Within ωB97X-D3(BJ), gaseous WH2Cl3⁻ (triplet, anion of: trichlorodihydridotungsten) is found to have a lowest Hirshfeld spin population on one H atom of 0.02, a highest Hirshfeld spin population on one H atom of 0.03 and a Hirshfeld spin population on each Cl atom of 0.10. gaseous RuH2Cl2⁺ (quartet, rearranged, cation of: dichlorodihydridoruthenium) was studied in ωB97X-D3(BJ), where its lowest Hirshfeld spin population on one H atom equals -0.03, its highest Hirshfeld spin population on one H atom equals 0.01, its lowest Hirshfeld spin population on one Cl atom equals 0.06 and its highest Hirshfeld spin population on one Cl atom equals 0.42.